First-principles data

compound  space group  system  functional  remark  surface formation energy [J m⁻²]
Ni3Sn2  Pnma  (100) surface, 7.1 Å film  r²SCAN  doubtful: it includes the strain energy of another functional's geometry  1.49